Task: estimate the r2SCAN result for sodium orthotellurate (#14).
Answer: calculated minimum direct band gap 2.53 eV

Task: estimate the r2SCAN result for Fe9ZnGe2 (P4/mmm).
Answer: shear modulus 68 GPa and E 177 GPa

Q: What does an optimally tuned hybrid (PBE-based) give for zinc telluride?
A: The tuned amount of Fock exchange in the short range is 31.2 % and the mean-square spread of the Wannier orbital chosen for optimal tuning is 3.52 Å².

Q: What does r2SCAN give for a (011) slab of Ru2GeP (#14)?
A: The work function φ is 5.08 eV.

Q: What does r2SCAN give for Ag2SnTeS2 (Imm2)?
A: The incompressibility is 48 GPa.

Q: What does r2SCAN+rVV10 give for FeB-type hafnium monosilicide?
A: The net spin moment is 0.00 μ_B/atom.

Task: estimate the r2SCAN result for defect chalcopyrite zinc indium telluride.
Answer: r2SCAN Boltzmann-transport lattice thermal conductivity κ_l along the best-conducting direction at 300 K 3.66 W/m-K

Task: estimate the HSE06+D3 result for samarium sesquisulfide (#62) (remark: 4f moments left out).
Answer: net spin moment 0.00 μ_B/atom

Measurements on Cd4SiSe6 (Cc) find a band gap of 1.95 eV (monoclinic).
Task: estimate the HSE06 result for Cd4SiSe6 (Cc).
Answer: calculated minimum direct band gap 1.79 eV

Task: estimate the r2SCAN result for Hf8C5 (#166).
Answer: shear modulus 116 GPa and E 287 GPa

Task: estimate the r2SCAN result for a (11-20) slab of Fe3ScSi2 (#191).
Answer: specific surface energy 2.21 J/m2

Task: estimate the HSE06+D3 result for ZnAg2GeTe4 (#82).
Answer: calculated bandgap energy 1.05 eV

Task: estimate the r2SCAN result for calcium scandium oxide (#62).
Answer: r2SCAN Boltzmann-transport lattice thermal conductivity κ_l along the best-conducting direction at 300 K 11.49 W/m-K

Q: What does r2SCAN+rVV10 give for lithium zinc orthogermanate (#7)?
A: The r2SCAN Boltzmann-transport lattice thermal conductivity κ_l along the best-conducting direction at 300 K is 15.65 W/m-K.

Q: What does r2SCAN give for Au2SiO3 (#63)?
A: The volumetric mass density is 8.61 g cm⁻³, the decomposition energy (negative if stable) is 268 meV atom⁻¹ and the cohesive energy per atom is 4.62 eV atom⁻¹.

Q: What does r2SCAN give for AlGaMgTe4 (#82)?
A: The optical dielectric constant calculated with r2SCAN is 6.94.

Q: What does r2SCAN give for RuSm6O12 (#148)?
A: The heat of formation is -3.18 eV atom⁻¹.

Task: estimate the HSE06 result for SiTeS (#12).
Answer: calculated minimum direct band gap 2.32 eV

Q: What does r2SCAN give for NiZr4Ge (#124)?
A: The maximum local magnetic moment is 0.04 μB, the spontaneous magnetization is 0.03 T and the spin polarization ratio at the Fermi energy (absolute value) is 12 %.

Task: estimate the HSE06 result for VTl2F4 (#139).
Answer: calculated bandgap energy 1.52 eV

Q: What does r2SCAN give for ZrNb2C3 (P-3m1)?
A: The lowest principal value of ρ_e-ph at 300 K from the r2SCAN functional is 27.67 micro-ohm cm, the maximum-to-minimum directional resistivity ratio from the r²SCAN functional is 1.01, the r2SCAN electron-phonon resistivity at 77 K in the Ziman approximation is 2.98 micro-ohm cm, the temperature coefficient of the phonon-limited resistivity at 300 K is 0.427 % per K, the r2SCAN Drude scattering time τ at 300 K is 5.8 fs and the plasma energy ħω_p (r2SCAN) is 5.52 eV.

Q: What does r2SCAN+rVV10 give for the (11-1) surface of Sr2Ca3Bi4 (P21/c)?
A: The specific surface energy is 0.71 J/m2.

Q: What does r2SCAN+rVV10 give for AlAc3S6 (#36)?
A: The heat of formation is -2.26 eV atom⁻¹.

Task: estimate the r2SCAN result for zeta-Ti4N3.
Answer: r2SCAN electron-phonon resistivity at 300 K in the lowest-resistivity direction, including any SOC correction 31.12 micro-ohm cm